Computed values

## a-InGaZnO$_4$ at a low density of 4.75 g/cm³, O atom (bonded to 1 In, 1 Ga and 1 Zn; 2.70 Å from the defect) (the lower in shift of 2 such) at an O vacancy holding one H (charge -1; as H on metal; the missing O was bonded to 1 In and 2 Ga; nearest metals Ga at 1.6 Å, Ga at 1.8 Å, In at 2.3 Å, Zn at 3.2 Å and Zn at 3.2 Å)
DFT (r2SCAN) results
remark: not checked against measurements; a learned potential made the glass; metals trap two of the electrons, and in HSE06 such forms are almost never as stable as charge +1; without the cell's charged background, about 0.2 eV higher per unit of positive charge; with the core hole its sign may differ
O 1s XPS binding energy shift (initial-state approximation) referenced to the mean of all O sites in the defect-free film: -0.20 eV
O 1s binding energy shift in the initial-state approximation, relative to the same atom without the defect: 0.09 eV

## amorphous In-Ga-O with In:Ga = 3:1, O atom (bonded to 3 In and 1 Ga; 2.95 Å from the defect) at an O vacancy (charge 0; the missing O was bonded to 2 In and 1 Ga; nearest metals Ga at 1.6 Å, In at 2.0 Å, In at 2.2 Å, Ga at 3.0 Å and In at 3.5 Å)
DFT (r2SCAN) results
remark: not checked against measurements; a learned potential made the glass; with the core hole its sign may differ
O 1s XPS binding energy shift (initial-state approximation) referenced to the mean of all O sites in the defect-free film: 0.66 eV
O 1s binding energy shift in the initial-state approximation, relative to the same atom without the defect: -0.07 eV

## amorphous In-Ga-Zn-O (In:Ga:Zn = 1:1:2), O atom (neighbours Zn at 1.90 Å (which has 4 O), Zn at 1.93 Å (4 O), In at 2.14 Å (5 O)), no defects, quench #5
DFT (r2SCAN) results
remark: not checked against measurements; a learned potential made the glass
O 1s XPS binding energy shift (initial-state approximation) referenced to the mean of all O sites in the defect-free film: -0.75 eV

## amorphous In-Ga-Zn-O (In:Ga:Zn = 2:1:1), O atom (neighbours Ga at 1.88 Å (which has 4 O), Zn at 1.96 Å (4 O), In at 2.09 Å (4 O)), no defects, quench #5
DFT (r2SCAN) results
remark: not checked against measurements; a learned potential made the glass
O 1s XPS binding energy shift (initial-state approximation) referenced to the mean of all O sites in the defect-free film: 0.28 eV

## amorphous In-Ga-Zn-O (In:Ga:Zn = 3:1:2), O atom (bonded to 2 In and 1 Zn; to 3 In and 1 Zn without the defect; 3.89 Å from the defect) at interstitial H (charge +1; as a hydroxyl; nearest metals In at 2.6 Å, In at 2.7 Å, In at 2.8 Å, Ga at 2.8 Å and In at 2.9 Å)
DFT (r2SCAN) results
remark: not checked against measurements; a learned potential made the glass; without the cell's charged background, about 0.2 eV higher per unit of positive charge; with the core hole its sign may differ
O 1s XPS binding energy shift (initial-state approximation) referenced to the mean of all O sites in the defect-free film: -0.87 eV
O 1s binding energy shift in the initial-state approximation, relative to the same atom without the defect: -0.78 eV

## amorphous In-Ga-Zn-O (In:Ga:Zn = 1:3:2), O atom (bonded to 2 In, 1 Ga and 1 Zn; to 1 In, 1 Ga and 1 Zn without the defect; 2.75 Å from the defect) at an O vacancy (charge 0; the missing O was bonded to 2 In and 1 Ga; nearest metals Ga at 1.6 Å, In at 1.7 Å, In at 2.2 Å, Zn at 2.7 Å and Ga at 2.7 Å)
DFT (r2SCAN) results
remark: not checked against measurements; a learned potential made the glass; with the core hole its sign may differ
O 1s XPS binding energy shift (initial-state approximation) referenced to the mean of all O sites in the defect-free film: -0.27 eV
O 1s binding energy shift in the initial-state approximation, relative to the same atom without the defect: -0.33 eV